Within r²SCAN, CoTa4P in P4/mcc, tetragonal is found to have an average volume per atom of 15.4 Å³ per atom.
Within HSE06, BaPbF4 in P4/mmm is found to have an average volume per atom of 18.7 Å³ per atom.
Within r2SCAN+rVV10, Mo3KS3 in P6_3/m, hexagonal is found to have an average volume per atom of 20.7 Å³ per atom.
Within r²SCAN, Zn2Cu3Ca in Amm2, orthorhombic is found to have an average volume per atom of 15.6 Å³ per atom.